{"compound": "CoFe2", "space_group": "Fmmm", "method": "MEAM (force field)", "volume [Å³ per atom]": 11.5}